Computed values

Task: estimate the r2SCAN+rVV10 result for the reaction H2O(g) + H* → OH* + H2(g) (exchange with a surface group; the molecule's H atom bonds to the surface group's H atom, and the rest of the molecule stays on the surface) at a surface Al atom on H-precovered AlN(0001) (H on three top atoms in four, 1.00 nm² cell) (remark: the saddle covers only a later part of the step; the saddle may be that of another motion).
Answer: H-H distance at the transition state (a bond that the reaction forms) 0.77 Å, O-H distance at the transition state (a bond that the reaction breaks) 2.76 Å, Al-H distance at the transition state (a bond that the reaction breaks) 2.04 Å and lower bound on the transition state's imaginary frequency 233 cm-1

Task: estimate the rev-vdW-DF2 result for an ordered monolayer of the alkyne C14H26 (Si-H* + R-C≡CH → Si-CH=CHR*, R = dodecyl) on Si(110), with one H on each top Si atom (remark: not checked against measurements; a small difference, which magnifies errors).
Answer: reaction energy per added molecule (on going from 3.19 to 4.79 per nm², negative if favourable) -2.8 eV

Task: estimate the RPBE//rev-vdW-DF2 result for CH3 on the (10-15) face of ruthenium precovered by N,N′-dimethylacetamidinate at 2.4 per nm² (1.69 nm² cell, Me-amd: N,N'-dimethylacetamidinate) (remark: the same calculation in rev-vdW-DF2 missed its lab check on clean surfaces).
Answer: adsorption energy (negative if bound) -1.43 eV

Q: What does DFT (r2SCAN) give for C on O's site in wurtzite ZnO [P63mc] (net spin 2 μB at charge 0 and 1 μB at charge -1) (remark: the carrier changes its orbital on the way; one charge would lose its carrier to a band; from an extrapolated curve; such barriers missed their lab check, and real ones can be far lower)?
A: The classical capture barrier from the configuration-coordinate curves (hole capture at charge -1) is 0.23 eV.

Q: What does ωB97X-D3(BJ) give for the homogeneous gas reaction in which PtCl2(CO)2 and GeH4 swap ligands to yield PtHCl(CO)2 and GeH3Cl?
A: The transition-state entropy at 298 K and 1 bar (relative to the separated reactants, singlet path, step 2 of 2) is -129.5 J/(mol K) and the zero-point contribution to the transition-state enthalpy (relative to the separated reactants, singlet path, step 2 of 2) is 3.3 kJ/mol.

Q: What does DFT (r2SCAN) give for an In atom (bonded to 6 O; 3.24 Å from the defect) at interstitial H (charge -1; as a hydroxyl; nearest metals Zn at 2.4 Å, In at 2.5 Å, Zn at 2.6 Å, In at 2.7 Å and Zn at 2.7 Å) in amorphous In-Zn oxide (In:Zn = 1:2) (remark: such values missed their lab check, which had only other elements; a learned potential made the glass; it may ionize in a larger cell; metals trap two of the electrons, and in HSE06 such forms are almost never as stable as charge +1)?
A: The quadrupole coupling C_Q of ¹¹⁵In is -229 MHz and the field-gradient asymmetry η is 0.63.

Task: estimate the DFT-PBEsol result for θ-CuAl2 with Ag substituted on Cu sites at the (112)[1-10] symmetric tilt grain boundary (one solute atom per 0.83 nm²) (remark: not checked against measurements; the fracture surfaces are metastable).
Answer: Rice-Wang change in the work of separation per solute atom (negative if embrittling) (solute left where the cleavage finds it) -0.25 eV

Q: What does r2SCAN+rVV10 give for a neutral Al atom on Si's site in clean Si(001)-(2×1) surface with Ge as the topmost atomic layer (2.36 nm² cell) (remark: this method missed its lab check; may include the trapping of the dopant's carrier)?
A: The segregation energy from the ninth atomic layer to the second atomic layer (negative if favourable) is -0.64 eV, the segregation energy from the ninth atomic layer to the third atomic layer (between the dimer rows) (negative if favourable) is -0.30 eV, the segregation energy from the ninth atomic layer to the third atomic layer (under a dimer row) (negative if favourable) is -0.64 eV, the segregation energy from the ninth atomic layer to the fourth atomic layer (between the dimer rows) (negative if favourable) is -0.22 eV, the segregation energy from the ninth atomic layer to the fourth atomic layer (under a dimer row) (negative if favourable) is -0.21 eV and the segregation energy from the ninth atomic layer to the sixth atomic layer (negative if favourable) is -0.05 eV.

Task: estimate the rev-vdW-DF2 result for the band of the bend of OH bonded to Sn (mixed with the Si-O stretch of OH bonded to Si; motion of the slab's own bonds; the higher in wavenumber of 2 such; one mode per cell) at the reacting site before the step Sn-O-H* + HfCl4 → Sn-O-HfCl3* + HCl (earlier: SnCl4 binds at O-H and loses Cl as HCl, then H2O replaces the grafted group's Cl with OH, releasing HCl (three times)) on SiO2(101) (α-cristobalite, 4.9 single silanols/nm²) (1.6 nm² cell) (remark: not checked against measurements).
Answer: infrared intensity (per cell, field normal to the surface) 31 km/mol

Task: estimate the r2SCAN on HSE06 geometries result for a Ta–O defect pair (Ta_Hf–O_i) in HfZrO4 [Pc] (polar orthorhombic phase, Hf and Zr in alternate (001) planes, charge -2, spin 1/2, about C1 symmetry, nucleus: Ta with 8 O at 2.00 to 2.65 Å, part of the defect and with the most spin) (remark: transition-metal guests' couplings missed their lab check; the orbital term is left out, and may be large; the isotropic part lacks core polarization; in a test radical the isotropic part was over 25% off the all-electron value).
Answer: axial ¹⁸¹Ta hyperfine coupling b (A∥ = a + 2b) 45.6 MHz

Task: estimate the DFT (r2SCAN) result for He trapped at a vacancy of Si in Pd2Si [P-62m] (the lowest of the inequivalent Si sites, He next to 9 Pd) (remark: not checked against measurements).
Answer: binding energy of interstitial He to the vacancy (positive if they attract, without zero-point energy) 1.01 eV and binding energy of interstitial He to the vacancy (positive if they attract, with zero-point energy) 1.03 eV

Task: estimate the HSE06 on r2SCAN geometries result for heavily germanium-doped InN (P63mc, 6.25% of the indium replaced, 2.0×10²¹ dopant atoms/cm³) (periodic array of neutral dopants, at the undoped r2SCAN lattice, no spin-orbit coupling) (remark: not checked against measurements).
Answer: shift of the valence band edge on doping (aligned at the host's cores) -0.053 eV, spectral weight kept by the valence band edge 85 %, share of the valence band edge on Ge 0.2 %, shift of the conduction band edge on doping (aligned at the host's cores) -0.347 eV, spectral weight kept by the conduction band edge 95 % and share of the conduction band edge on Ge 4.7 %

Task: estimate the harmonic transition-state theory on rev-vdW-DF2 result for the surface reaction SiH4(a) → SiH3(a) + H(a) on the Si termination of NiSi2(111) in the presence of 15.6 preadsorbed Si atoms per nm² (1.15 nm² cell) (remark: this method missed its lab check on clean surfaces' barriers).
Answer: log10 of the forward rate constant in s⁻¹ (200 °C) 3.4, log10 of the forward rate constant in s⁻¹ (300 °C) 4.8, log10 of the forward rate constant in s⁻¹ (400 °C) 5.7 and log10 of the reaction probability per collision from the gas (300 °C) -7.4

Task: estimate the rev-vdW-DF2 result for CH* on CsCl-structured RuSi(110), Ru/Si-terminated, precovered with 14.4 Si nm⁻² (0.97 nm² cell) (remark: the surface itself rearranges; an adsorbed state may be short-lived).
Answer: net Bader charge on the adsorbate -1.90 e, work function change on adsorption -0.14 eV and highest harmonic wavenumber of the adsorbate 2963 cm-1

Task: estimate the LAK on r2SCAN geometries result for an O atom (of a hydroxyl; neighbours In at 2.24 Å (which has 6 O), In at 2.30 Å (6 O), In at 2.32 Å (5 O); H at 0.973 Å; 0.97 Å from the defect) at interstitial H (charge -1; as a hydroxyl; nearest metals In at 2.6 Å, In at 3.0 Å, In at 3.0 Å, In at 3.3 Å and In at 3.3 Å) in amorphous In-Zn oxide (In:Zn = 5:1) (remark: such values missed their lab check; a learned potential made the glass; the structure isn't a minimum in HSE06; it may ionize in a larger cell; metals trap two of the electrons, and in HSE06 such forms are almost never as stable as charge +1; includes a lasting rearrangement of the glass).
Answer: quadrupole coupling C_Q of ¹⁷O -7.04 MHz and field-gradient asymmetry η 0.23

Task: estimate the PBE0-D3(BJ)//ωB97X-D3(BJ) result for the gas-phase dissociation BMe2(OPh) → BMe(OPh) + CH3 (remark: not checked against measurements).
Answer: bond dissociation energy at 0 K 4.31 eV

Q: What does HSE06 on r2SCAN geometries give for interstitial H at the Al core of the 30° Shockley partial in AlAs [F-43m] (Burgers vector 1/6⟨112⟩, line along ⟨110⟩, glide plane (111), core structure: glide set, with its core atoms paired along the line, one defect per 16.1 Å of line) (remark: the same calculation in r2SCAN missed its lab check in Si; includes the potential of a charged line, which depends on the cell)?
A: The binding energy to the dislocation (positive if they attract, Fermi level 0.86 eV above the valence band) is 2.17 eV and the binding energy to the dislocation (positive if they attract, Fermi level 1.83 eV above the valence band) is 0.59 eV.

Q: What does HSE06 on r2SCAN+rVV10 geometries give for a bilayer of GaSe-type GaInS2 (S-Ga-In-S from the bottom) in AbbA CaaC stacking (sites lettered from the bottom, anions in capitals) (remark: not checked against measurements)?
A: The valence band maximum relative to the vacuum above (at 0.21 of the way from Γ to K) is -6.985 eV, the share of the valence band maximum on layer 1 from the bottom is 22 %, the share of the valence band maximum on layer 2 from the bottom is 78 %, the conduction band minimum relative to the vacuum above (at Γ) is -4.667 eV, the share of the conduction band minimum on layer 1 from the bottom is 86 % and the share of the conduction band minimum on layer 2 from the bottom is 14 %.

Q: What does HSE06 on r2SCAN geometries give for an O atom (bonded to 1 In, 1 Ga and 1 Zn; 3.07 Å from the defect) at interstitial H (charge +1; as a hydroxyl; nearest metals Zn at 2.5 Å, Zn at 2.5 Å, In at 2.6 Å, In at 2.7 Å and In at 2.8 Å) in amorphous In-Ga-Zn oxide (In:Ga:Zn = 1:3:2) (remark: such values missed their lab check; a learned potential made the glass)?
A: The quadrupole coupling C_Q of ¹⁷O is 4.15 MHz.

Q: What does r2SCAN ΔSCF on r2SCAN+rVV10 geometries give for an O atom (bonded to Ru, and to Al of the surface; one of 3 alike) of intact adsorbed RuO4 on pristine aluminum (111) substrate (coverage 0.91 per nm²) (remark: not checked against measurements; at best metastable, as a reacted form is lower)?
A: The core-level O 1s binding-energy shift (relative to O bonded to Ru in gaseous RuO4, after adding the adsorbate-free surface's work function) is -5.88 eV, the initial-state part of the O 1s shift (relative to O bonded to Ru in gaseous RuO4, after adding the adsorbate-free surface's work function) is -2.99 eV and the final-state (screening) part of the O 1s shift (relative to O bonded to Ru in gaseous RuO4, after adding the adsorbate-free surface's work function) is -2.89 eV.

Q: What does DFT (r2SCAN) give for a Mg–F defect pair (Mg_Ga–F_i) in GaN (charge 0, Cs symmetry, local vibrational mode: the 3rd highest of 6, mostly of atoms other than the defect's F and Mg) (remark: may lie within the host's longitudinal optical band)?
A: The share of the mode's kinetic energy (on an N 1.98 Å from the defect's Mg) is 0.35, the share of the mode's kinetic energy (on an N 1.99 Å from the defect's Mg) is 0.15, the share of the mode's kinetic energy (on the defect's Mg) is 0.07 and the share of the mode's kinetic energy (on an N 2.02 Å from the defect's Mg) is 0.05.

Task: estimate the r2SCAN on HSE06 geometries result for Hg at the Si position (HgSi) in zinc-blende SiGe [F-43m] (an ordered alloy, charge +1, spin 3/2, about Td symmetry, nucleus: Hg with 4 Ge at 2.59 to 2.60 Å, part of the defect and with the most spin) (remark: the ground state is unsure; probably depends on the cell's size; sensitive to the k-mesh; the isotropic part lacks core polarization).
Answer: isotropic ¹⁹⁹Hg hyperfine coupling a -456 MHz and axial ¹⁹⁹Hg hyperfine coupling b (A∥ = a + 2b) 0.00 MHz

Q: What does r2SCAN+rVV10//rev-vdW-DF2 give for the reaction CH* → C* + H* on Rh(100) (remark: the same calculation in rev-vdW-DF2 missed its lab check)?
A: The activation barrier from the adsorbed reactant is 0.61 eV.

Q: What does G0W0@ωB97X-D3(BJ)//ωB97X-D3(BJ) give for gaseous GaHCl2 (name: dichlorohydridogallium)?
A: The binding energy of occupied level 1 (counted from the highest, with levels of like energy grouped) is 11.9 eV.